DFT results

1. CdMgSSe [P3m1]: HSE06@PBE theoretical band-gap energy 2.11 eV